First-principles data

crystal & space group & case & method & remark & E_f [eV] \\
\hline
ordered In0.2Ga0.8P & Imm2, No. 44 & neutral Ga vacancy (V_Ga) (site 1 of 2), 30-atom cell, from the pure elements & DFT-LDA & doubtful: it includes the strain energy of another functional's geometry & 4.6 \\
K2PtF6 & P-3, No. 147 & neutral K vacancy (V_K), 27-atom cell, from the pure elements & DFT (r2SCAN) & doubtful: it includes the strain energy of another functional's geometry & 6.2 \\
bulk Janus 2H-MoSSe & - & neutral Se on the S site (Se_S), 24-atom cell, from the pure elements & rev-vdW-DF2 & - & 0.5 \\
Mg6O5S & P2/m, No. 10 & neutral O vacancy (V_O) (site 2 of 3), 24-atom cell, from the pure elements & PBE+D3 & doubtful: it includes the strain energy of another functional's geometry & 6.8 \\